First-principles data

native oxide of tungsten, modeled as amorphous WO₃ with 4.1 OH per nm², reaction C2H5O* + H2 → EtOH + H* at a full inhibitor layer of ethanol (bound by EtOH + OH* → C2H5O* + H2O; 3.4 per nm²), 1.46 nm² periodic slab model | r2SCAN+rVV10 (remark: one patch of a glass that a learned potential made) | H–O separation at the saddle point for the bond that forms 1.30 Å | H–W separation at the saddle point for the bond that forms 1.84 Å | H-H separation in the transition state, bond broken in the reaction 0.94 Å | O–W separation at the saddle point for the bond that breaks 2.08 Å | lower bound on the imaginary frequency along the reaction coordinate at the transition state 1029 cm⁻¹ | zero-point vibrational energy (ZPVE) correction to the transition-state energy vs separated reactants 0.14 eV
amorphous Ta2O5 with 4.7 OH per nm², carrying the product of O-H* + Ru(dmpd)2 → O-Ru(dmpd)* + Hdmpd, reaction Ru(dmpd)* + H2 → RuH(dmpd)* + H* (with that H on an atom that held the fragment), 1.27 nm² cell | r2SCAN+rVV10 (remark: an unconfirmed saddle; one patch of a glass that a learned potential made; the precursor's own reaction is doubtful; the slab has a lower form) | H–O separation at the saddle point for the bond that forms 1.09 Å | Ru–H separation at the saddle point for the bond that forms 1.72 Å | H-H separation in the transition state, bond broken in the reaction 1.28 Å | lower bound on the imaginary frequency along the reaction coordinate at the transition state 155 cm⁻¹
product state of O-H* + CoCp2 → O-Co(C₅H₅)* + CpH on a-Al₂O₃ at 7.2 OH nm⁻², reaction Co(C5H5)* + H2 → CoH(C5H5)* + H* (with that H on an atom that held the fragment), 1.11 nm² periodic slab model | r2SCAN+rVV10 (remark: one patch of a glass that a learned potential made; the precursor's own reaction is doubtful; the reference surface isn't in its lowest form; the slab has a lower form) | H–O separation at the saddle point for the bond that forms 1.14 Å | Co–H separation at the saddle point for the bond that forms 1.53 Å | H-H separation in the transition state, bond broken in the reaction 1.20 Å | lower bound on the imaginary frequency along the reaction coordinate at the transition state 176 cm⁻¹
AlN(0001) with every outermost Al atom capped by NH₂ or NH₃ in a 3:1 ratio, after MoO₂Br₂ reacts at N-H* to give N-MoO₂Br* and HBr, reaction MoO2Br* + H2 → MoHOBr(OH)*, 1.00 nm² periodic slab model | r2SCAN+rVV10 (remark: the polar slab has an unscreened field; the precursor's own reaction is doubtful; the reference surface relaxed to a lower form) | H–O separation at the saddle point for the bond that forms 1.22 Å | Mo–H separation at the saddle point for the bond that forms 1.97 Å | H-H separation in the transition state, bond broken in the reaction 1.07 Å | lower bound on the imaginary frequency along the reaction coordinate at the transition state 1409 cm⁻¹
W(110) + (2×1)-O(3-fold hollow) at θ = 1/2, reaction Ru(EtCp)2 → C14H17Ru* + H* (by C-H scission, with the H going to the surface's O; Ru(EtCp)2 = bis(ethylcyclopentadienyl)ruthenium), 1.13 nm² periodic slab model | r2SCAN+rVV10 | H–O separation at the saddle point for the bond that forms 1.87 Å | C–H separation at the saddle point for the bond that breaks 1.70 Å | lower bound on the imaginary frequency along the reaction coordinate at the transition state 335 cm⁻¹
H/O/TiN(111) with a full O layer on the next-layer N sites and an H:O ratio of 1:3, H sitting on O, reaction Ru(PhEt)(Et-chd) → C16H21Ru* + H* (by C-H scission; Ru(PhEt)(Et-chd) = (1-ethyl-1,4-cyclohexadiene)(ethylbenzene)ruthenium), 0.93 nm² periodic slab model | r2SCAN+rVV10 (remark: crowded by its periodic images) | H–O separation at the saddle point for the bond that forms 0.97 Å | C–O separation at the saddle point for the bond that forms 1.93 Å | C–H separation at the saddle point for the bond that breaks 2.75 Å | lower bound on the imaginary frequency along the reaction coordinate at the transition state 428 cm⁻¹
clean (0001) surface of ruthenium, reaction C2F3O2* + H2 → CF3COOH + H* at a full inhibitor layer of CF3COOH (bound by CF3COOH → C2O2F3* + ½ H2; 6.3 per nm²), 1.57 nm² periodic slab model | r2SCAN+rVV10 | H–O separation at the saddle point for the bond that forms 1.13 Å | H-H separation in the transition state, bond broken in the reaction 1.19 Å | shorter of the two scissile oxygen–ruthenium bond distances at the transition state 2.17 Å | longer of the two scissile O–Ru bond lengths in the TS geometry 2.19 Å | lower bound on the imaginary frequency along the reaction coordinate at the transition state 891 cm⁻¹ | zero-point vibrational energy (ZPVE) correction to the transition-state energy vs separated reactants 0.07 eV
methylated amorphous SiO2 (a model of SiOCH), with 2.8 Si-CH3 and 1.4 OH per nm², carrying the product of O-H* + Ru(dmpd)2 → O-Ru(dmpd)* + Hdmpd, reaction Ru(dmpd)* + H2 → RuH(dmpd)* + H* (with that H on an atom that held the fragment), 1.45 nm² periodic slab model | r2SCAN+rVV10 (remark: one patch of a glass that a learned potential made; the precursor's own reaction is doubtful; the slab may have a lower form) | H–O separation at the saddle point for the bond that forms 1.18 Å | Ru–H separation at the saddle point for the bond that forms 1.77 Å | H-H separation in the transition state, bond broken in the reaction 1.12 Å | lower bound on the imaginary frequency along the reaction coordinate at the transition state 963 cm⁻¹
native cobalt oxide, modelled as wurtzite CoO(0001) with 5.7 bridging OH/nm², reaction Mo(cht)(CO)3 → C10H7MoO3* + H* (by C-H scission, and then H2O leaves to the gas, taking the surface's OH with it; Mo(cht)(CO)3 = tricarbonyl(cycloheptatriene)molybdenum), 1.40 nm² periodic slab model | r2SCAN+rVV10 | H–O separation at the saddle point for the bond that forms 1.29 Å | C–Co separation at the saddle point for the bond that forms 2.17 Å | C–H separation at the saddle point for the bond that breaks 1.40 Å | lower bound on the imaginary frequency along the reaction coordinate at the transition state 1242 cm⁻¹ | zero-point vibrational energy (ZPVE) correction to the transition-state energy vs separated reactants -0.14 eV
amorphous MoO3 with 4.1 OH per nm² (a model of molybdenum's native oxide), carrying the product of MoOCl4 → MoOCl3* + Cl*, reaction MoOCl3* + H2 → MoHCl3(OH)*, 1.46 nm² cell | r2SCAN+rVV10 (remark: one patch of a glass that a learned potential made; the precursor's own reaction is doubtful) | H–O separation at the saddle point for the bond that forms 1.26 Å | Mo–H separation at the saddle point for the bond that forms 1.79 Å | H-H separation in the transition state, bond broken in the reaction 1.03 Å | lower bound on the imaginary frequency along the reaction coordinate at the transition state 1635 cm⁻¹